First-principles data

Crystal	Space group	Method	Remark	Highest zone-center phonon [cm-1]
PdMgF6	R-3	PBEsol	without LO-TO splitting	594